At the transition-state theory on RPBE//r²SCAN+rVV10 level, the reaction O-Ta(OEt)4* + H2O → O-Ta(OH)(OEt)3* + EtOH (co-reactant's ligand exchange; following O-H* + Ta(OEt)5 → O-Ta(OEt)4* + EtOH; the grafted Ta is bonded to one O and one OH of the surface) on α-cristobalite SiO2(101) surface with 4.9 single silanol groups/nm² (1.63 nm² supercell) (remark: r2SCAN+rVV10 missed its lab check on barriers; the products lie above the transition state) shows a log10 of the rate of crossing the barrier in s⁻¹ (from the gas at 1 Torr, per free site, 400 °C) of 2.6, a log10 of the rate constant of crossing the barrier in s⁻¹ (from the adsorbed state, 100 °C) of 10.9, a log10 of the rate constant of crossing the barrier in s⁻¹ (from the adsorbed state, 200 °C) of 11.2, a log10 of the rate constant of crossing the barrier in s⁻¹ (from the adsorbed state, 300 °C) of 11.4 and a log10 of the rate constant of crossing the barrier in s⁻¹ (from the adsorbed state, 400 °C) of 11.5.
At the transition-state theory on RPBE//r²SCAN+rVV10 level, the etch step Cl2(g) → Cl (on its neighbour Ge) + Cl (on the site's own Ge), with the surface's Ge-Ge (the named bond) parted (the first reaction of Cl2 near the Ge-Ge back bond of (*Ge)2GeF2; once the site has reacted with 1 F2) on F-terminated Ge(111) with one F per top-layer Ge atom (1.25 nm² surface cell) (remark: r2SCAN+rVV10 missed its lab check on barriers; an adsorbed atom starts beneath the surface; another bond may react more easily) shows a log10 of the rate of crossing the barrier in s⁻¹ (from the gas at 1 Torr, per free site, 25 °C) of -14.5, a log10 of the rate of crossing the barrier in s⁻¹ (from the gas at 1 Torr, per free site, 250 °C) of -7.2 and a log10 of the rate of crossing the barrier in s⁻¹ (from the gas at 1 Torr, per free site, 600 °C) of -3.2.
At the transition-state theory on r²SCAN+rVV10 level, the reaction H(g) + NH2* → NH* + H2(g) (abstraction by a radical) at a surface C atom on otherwise H-terminated diamond (110) surface (co-adsorbed H on an adjacent C, slab supercell with 1.07 nm² surface area per side) (remark: this method missed its lab check on barriers) shows a log10 of the rate of crossing the barrier in s⁻¹ (from the gas at 1 Torr, per free site, 700 °C) of 5.2, a log10 of the rate of crossing the barrier in s⁻¹ (from the gas at 1 Torr, per free site, 900 °C) of 5.1 and a log10 of the rate of crossing the barrier in s⁻¹ (from the gas at 1 Torr, per free site, 1100 °C) of 5.0.
According to transition-state theory on HSE06-D3(BJ)//r²SCAN+rVV10 with a ωB97M-V cluster correction, the etch step (*Ge)GeCl3 + H(g) → *Ge• + GeHCl3(g) (H• breaking the last Ge-Ge back bond; once the site has reacted with 2 Cl2) on Si0.5Ge0.5(100)-(2×1), with one Cl on each dimer atom (at a site with one Ge that starts bonded to Cl at 2.17, Cl at 2.17, Cl at 2.19 and Ge at 2.57 Å, whose 2.57 Å bond breaks, 1.22 nm² cell) (remark: r2SCAN+rVV10 missed its lab check on barriers; a lower path may exist; includes the strain of a crowded layer; one random arrangement of the alloy; semilocal DFT tends to lower or remove radicals' barriers) has a log10 of the rate of crossing the barrier in s⁻¹ (from the gas at 1 Torr, per free site, 25 °C) of -3.4, a log10 of the rate of crossing the barrier in s⁻¹ (from the gas at 1 Torr, per free site, 250 °C) of 0.2 and a log10 of the rate of crossing the barrier in s⁻¹ (from the gas at 1 Torr, per free site, 600 °C) of 2.2.
At the transition-state theory on rev-vdW-DF2//r²SCAN+rVV10 level, the reaction SiH4 → SiH3* + H* (dissociative adsorption) on bare α-Al2O3(0001) (1.37 nm² supercell) (remark: r2SCAN+rVV10 missed its lab check on barriers; other bonds change too) shows a log10 of the rate of crossing the barrier in s⁻¹ (from the gas at 1 Torr, per free site, 100 °C) of 3.8, a log10 of the rate of crossing the barrier in s⁻¹ (from the gas at 1 Torr, per free site, 200 °C) of 3.4, a log10 of the rate of crossing the barrier in s⁻¹ (from the gas at 1 Torr, per free site, 300 °C) of 3.2, a log10 of the rate of crossing the barrier in s⁻¹ (from the gas at 1 Torr, per free site, 400 °C) of 3.0, a log10 of the rate constant of crossing the barrier in s⁻¹ (from the adsorbed state, 100 °C) of 7.7 and a log10 of the rate constant of crossing the barrier in s⁻¹ (from the adsorbed state, 200 °C) of 8.5.